| crystal | symmetry | functional | remark | result |
|---|---|---|---|---|
| Sc₈C₃NSe₃ | R3̄m | r²SCAN | - | ε_2^inter(3 eV) 7.4; ε_2^inter(5 eV) 8.5 |
| Ga₃Zn₄AgSr₂ | P4̄m2 | r²SCAN | - | mean Bader effective charge Q_B of Sr 1.38 e; mean Bader effective charge Q_B of Ag -0.50 e; mean Bader effective charge Q_B of Zn -0.21 e; mean Bader effective charge Q_B of Ga -0.47 e |
| Ca3MnAl3Si2 | P-62m | r²SCAN | - | total magnetic moment per atom 0.40 Bohr magnetons per atom |
| ZnAuY₂ | P4/mmm | r²SCAN | metallic, and in good metals electrons carry most of the heat | Pugh ratio (K/G) 2.11; v_l 4.05 km s⁻¹; shear wave velocity 2.18 km s⁻¹; Debye velocity 2.44 km s⁻¹; Debye temperature 256 K; minimum lattice thermal conductivity 0.58 W/m-K |
| PrPt3B | P4mm | r²SCAN | - | ε_2^inter(0.5 eV) 8.2; ε_2^inter(0.75 eV) 18; ε_2^inter(1 eV) 36; ε_2^inter(1.25 eV) 39; ε_2^inter(1.5 eV) 36; ε_2^inter(2 eV) 35 |
| HgZn2S3 | Fdd2 | r2SCAN with spin–orbit coupling | - | energy separation of the spin-split valence bands 0.00 meV; valence-band spin-splitting coefficient α 0.13 eV Å; conduction-band spin splitting 0.00 meV |
| Ti₃NiZnMgO₉ | P3 | r2SCAN+U | - | Pugh ratio (K/G) 2.34; v_l 7.97 km s⁻¹; shear wave velocity 4.16 km s⁻¹; Debye velocity 4.66 km s⁻¹; Debye temperature 639 K; minimum lattice thermal conductivity 1.9 W/m-K |
| PdFeTa₂ | P4/mmm | r²SCAN | - | zz component of the Ta electric-field-gradient tensor in its principal axis system 1.45 ×10²¹ V/m²; electric field gradient asymmetry η at the tantalum nucleus 0.00; magnitude of C_Q(Ta) 111 MHz; position of the highest-frequency peak in the tantalum NQR spectrum 23.8 MHz; zz component of the Fe electric-field-gradient tensor in its principal axis system -0.57 ×10²¹ V/m²; electric field gradient asymmetry η at the iron nucleus 0.00 |